[harmonic transition-state theory on r²SCAN+rVV10//rev-vdW-DF2] the reaction MoHCp(CO)3* → MoHCp(CO)2* + CO* on Mo(110) (remark: the same calculation in rev-vdW-DF2 missed its lab check on barriers; it probably has a faster way to split): base-10 logarithm of the forward reaction rate constant in s⁻¹ at 200 °C = 12.5, base-10 logarithm of the forward reaction rate constant in s⁻¹ at 300 °C = 12.5, base-10 logarithm of the forward reaction rate constant in s⁻¹ at 400 °C = 12.5, log10 of the reverse reaction rate per site in s⁻¹ at unit coverages and 300 °C = 5.2, log10 of the reaction probability per gas-surface collision at 300 °C = 0.0
[harmonic transition-state theory on RPBE//rev-vdW-DF2] the reaction RuO(acac)* → RuO* + acac* on Ru(10-11), acac: acetylacetonate (remark: DFT didn't follow the whole path): base-10 logarithm of the forward reaction rate constant in s⁻¹ at 200 °C = 8.1, base-10 logarithm of the forward reaction rate constant in s⁻¹ at 300 °C = 9.1, base-10 logarithm of the forward reaction rate constant in s⁻¹ at 400 °C = 9.9, log10 of the reverse reaction rate per site in s⁻¹ at unit coverages and 300 °C = 8.3